DFT results

MnFe5Pd2 (Pmmm) / SevenNet-0 (machine-learned potential) (remark: doubtful: it relaxed to a cell whose proportions differ from the given one's by over 8%; without LO-TO splitting) / highest-frequency Γ mode without LO–TO splitting: 289 1/cm
Al6NP4As (P3m1) / DFT-r2SCAN / E$_{form}$: -0.68 eV per atom
PdCu$_2$Ag (P4/mmm) / DFT-PBEsol / K$_0$: 162 GPa
AgIn$_4$ (I4$_1$/a) / BEEF-vdW / DOS within ~0.2 eV of E$_F$: 0.448 states/eV per atom
CrCo$_6$Sn (P4/mmm) / rVV10 (remark: doubtful) / volume per atom: 12.0 Å³/atom
TiC (P$\bar{6}$m2) / DFT-r2SCAN / DOS within ~0.2 eV of E$_F$: 0.169 states/eV per atom / ⟨v$_F$⟩: 2.571 10⁵ m/s / energy relative to the rock-salt phase: 724.7 meV per atom
MoSeTe (P$\bar{1}$) / HSE06+D3(BJ) / calculated band-gap energy: 0.00 eV
Ni$_5$Li$_2$Sn (I4/mmm) / optB88-vdW / DOS within ~0.2 eV of E$_F$: 0.520 states/eV per atom
MgMnIrPt (F$\bar{4}$3m) / r2SCAN+rVV10 (remark: not the ground state) / volume per atom: 14.5 Å³/atom
Ba$_2$InSnAs (P2$_1$/m) / MACE-MPA-0 (machine-learned potential) / lowest zone-center optical phonon frequency (negative if imaginary): 45.77 1/cm
Ba$_2$Au$_3$In$_4$Ga (P$\bar{4}$m2) / PET-OMat-S (machine-learned potential) (remark: without LO-TO splitting) / highest-frequency Γ mode without LO–TO splitting: 152 1/cm
Y$_5$NiSe$_4$ (I4/m), +0.8% (001) biaxial strain / DFT-PBEsol / DOS within ~0.2 eV of E$_F$: 0.680 states/eV per atom / elastic strain energy: 1.782 meV per atom / average of the two in-plane principal stresses (tension taken as positive): 1.477 GPa
MnTa2Se4 (C2/m) / BEEF-vdW / DOS within ~0.2 eV of E$_F$: 0.409 states/eV per atom / spin polarization around the Fermi energy: 6.77 % / maximum atom-resolved spin moment: 4.003 Bohr magnetons
Zr$_2$FeAl$_3$ (P6$_3$/mmc) / SOGGA11 (remark: not the ground state) / volume per atom: 17.0 Å³/atom
CsHI2 (I4/mcm), -0.5% uniaxial strain along [100] / SevenNet-0 (machine-learned potential) / volume per atom: 45.9 Å³/atom
Zr$_3$Ir$_2$RhGa$_3$ (P$\bar{6}$2m) / DFT-HSE06 / volume per atom: 17.0 Å³/atom
YNi2B2 (Fddd) / DFT-HSE06 / DOS within ~0.2 eV of E$_F$: 0.367 states/eV per atom
MgPd$_3$ (Pmmn), under 12 GPa / DFT-PBEsol / volume per atom: 14.0 Å³/atom
Ti$_2$InAl (P4/mmm), -1.6% (100) biaxial strain / DFT-r2SCAN / calculated band-gap energy: 0.00 eV
Sc$_3$ZrIn$_2$C$_2$ (P$\bar{3}$m1) / PET-OMAD-S (machine-learned potential) / lowest zone-center optical phonon frequency (negative if imaginary): 28.55 1/cm
Co3Pt5 (Pmm2) / DFT-PBEsol / E$_{form}$: 0.02 eV per atom
C$_7$H$_5$IO$_2$ (P2$_1$), under 4.5 GPa / r2SCAN+rVV10+SOC (remark: doubtful) / conduction-band effective mass: 1.76 m_0
CdSiS (P3m1) / rev-vdW-DF2 (remark: without LO-TO splitting) / highest-frequency Γ mode without LO–TO splitting: 497 1/cm
Li7TaO6 (R3), +2.25% shear strain between [0001] and [11-20] / PET-OMat-S+D3(BJ) (machine-learned potential) / elastic strain energy: 1.190 meV per atom / shear stress τ: 1.872 GPa